DFT results

| crystal | space group | system | method | remark | result |
|---|---|---|---|---|---|
| hexagonal perovskite rubidium nickel chloride | - | neutral Ni-site vacancy, 30-atom cell | HSE03 | - | calculated maximum bandgap in the neighbourhood of the Fermi energy 2.894 eV; calculated gap between the highest occupied and lowest unoccupied levels 0.096 eV; M_tot per cell 8 μB; largest atomic spin magnetic moment 1.624 μB |
| δ-molybdenum mononitride | P63mc, no. 186 | neutral O interstitial, 32-atom cell, N-rich | r2SCAN meta-GGA | doubtful: it includes the strain energy of another functional's geometry | defect formation enthalpy ΔHf 4.17 eV |
| InSb3Te6 | Cm, no. 8 | two-dimensional (2D) nanosheet, 1 layer | DFT-LDA | doubtful | EA 4.80 eV |
| In4NP2Sb | P-4m2, no. 115 | Ge-on-P substitution, 1 in 8 | DFT (PBE) | - | density of electronic states g(E) within roughly 0.4 eV on either side of the Fermi level 0.146 states/eV per atom |
| Hf3SSe2Te3 | - | neutral Te-site vacancy (site 2 of 3) in a sheet, 27-atom cell, from the pure elements | DFT (PBEsol) | doubtful: it includes the strain energy of another functional's geometry | defect formation enthalpy ΔHf 2.47 eV |
| Ge3N8Si3 | P-6, no. 174 | neutral N-site vacancy (next to 3 Ge), 28-atom cell, from the pure elements | RPBE | doubtful: it includes the strain energy of another functional's geometry | defect formation enthalpy ΔHf 2.15 eV |
| PbSe3V | P63/mmc, no. 194 | - | DFT (PBE) | - | magnetic moment 0.12 Bohr magnetons per atom |
| AlInN2 | Pmc21, no. 26 | (010) surface, 5.8 Å film | MACE-MPA-0 (machine-learned potential) | - | surface formation energy 1.38 J/m2 |
| AlGaO3 | R-3, no. 148 | - | DFT (PBEsol) | - | lattice constant a 4.886 Å; c-axis length 13.26 Å; mass per unit volume 5.258 g/cm³; average nearest-neighbour interatomic distance 1.884 Å; minimum distance between any two atoms 1.876 Å |
| Al3Cu2 | P-3m1, no. 164 | neutral O interstitial, 30-atom cell, Al-rich | DFT (PBE) | - | defect formation enthalpy ΔHf -2.49 eV |
| S3SeSn2 | C2/m, no. 12 | two-dimensional (2D) nanosheet, 1 layer | DFT-LDA | - | EA 5.53 eV |
| C40 niobium digermanide | - | (0001) surface, 9.1 Å film | CHGNet 0.3.0 (machine-learned potential) | - | surface formation energy 0.70 J/m2 |
| cristobalite-type boron arsenate | - | (100) surface, 9.0 Å film | PBE+D3 | - | EA 5.56 eV |
| 1T-hafnium diselenide | P-3m1, no. 164 | two-dimensional (2D) nanosheet, 2 layers | PBE+D3(BJ) | - | IP 5.44 eV |
| hexagonal silver oxide | - | (10-11) surface, 12.1 Å film | r2SCAN+rVV10 | - | density of states at the Fermi level 0.643 states/eV per atom |
| GeSi15 | P3m1, no. 156 | Mg-on-Si substitution (site 1 of 15), 1 in 45 | DFT (PBEsol) | - | lattice constant a 3.845 Å; c-axis length 25.60 Å; average of the 4 shortest interatomic distances from the doping site 2.566 Å; relative change in volume per atom 1.068 % |
| Pb5S4Se | I4/mmm, no. 139 | - | PET-MAD-S 1.6 (machine-learned potential) | - | V/N 27.3 A^3/atom |
| Ge2SiN4 | P21/m | - | HSE06@PBE | - | calculated VBM–CBM gap 4.52 eV |
| anatase hafnium oxide | - | neutral Hf-site vacancy, 30-atom cell, Hf-rich | DFT (PBEsol) | - | defect formation enthalpy ΔHf 18.43 eV |
| Ag2La | Imma, no. 74 | (110) surface, 10.0 Å film | DFT (PBEsol) | - | surface formation energy 1.10 J/m2 |
| CaGeSr | Pnma, no. 62 | (001) surface, 18.4 Å film | SevenNet-l3i5 (machine-learned potential) | - | surface formation energy 0.38 J/m2 |
| ZrO2 (zirconia) | Ccce, no. 68 | F-on-O substitution, under +1.5% of biaxial strain in the (110) plane, 6.25% F | DFT (PBE) | - | lattice constant a 5.119 Å; cell parameter along the b axis 5.200 Å; c-axis length 5.360 Å; average of the 2 shortest interatomic distances from the doping site 2.159 Å; relative change in volume per atom 0.587 % |
| HfN8Ti6Zr | P2/m, no. 10 | - | r2SCAN meta-GGA | - | V/N 10.1 A^3/atom |
| AlInO3 | C2/m, no. 12 | (001) surface, 17.6 Å film | PBE+D3(BJ) | doubtful: it includes the strain energy of another functional's geometry | surface formation energy 1.68 J/m2 |
| Al3As6GaIn5Sb3 | P31m, no. 157 | - | PET-OMAD-S (machine-learned potential) | - | Voigt–Reuss–Hill shear modulus 26.02 GPa; aggregate Young's modulus Y (VRH) 67.09 GPa; maximum phonon frequency at Γ (simulation cell) 313.6 1/cm; ΔE_mix vs. P3m1 Ga2AlSbAs2 and P3m1 In2AlSbAs2 -3.865 meV/atom |
| Ga3S4Sb | I4/mmm, no. 139 | (100) surface, 13.5 Å film | DFT-LDA | - | density of electronic states g(E) within roughly 0.2 eV on either side of the Fermi level 0.371 states/eV per atom |
| beta-TiCl3 | P63/mcm | neutral Ti vacancy, 24-atom cell | DFT-LDA | doubtful: the average over energy may be far from the value at the Fermi level itself, and can even change the other way | density of electronic states g(E) within roughly 0.4 eV on either side of the Fermi level 0.103 states/eV per atom |
| vacancy-ordered double perovskite cesium hexabromostannate | Fm-3m, no. 225 | (111) surface, 18.7 Å film | HSE06@PBE | - | calculated VBM–CBM gap 2.61 eV |
| BN (boron nitride) | P-6m2, no. 187 | Si-on-N substitution (site 2 of 2), 1 in 18 | rev-vdW-DF2 | - | substitution energy 8.54 eV |
| MnTe (manganese telluride) | P63/mmc, no. 194 | (11-20) surface, 4.0 Å film | DFT-LDA | doubtful | magnetic moment 1.17 Bohr magnetons per atom |
| SSeTeZn3 | Cm, no. 8 | (010) surface, 6.1 Å film | DFT (PBE) | - | calculated Eg (direct) 1.993 eV |
| CoCuPt | P3m1, no. 156 | - | DFT (PBEsol) | - | lattice constant a 2.636 Å; c-axis length 6.276 Å |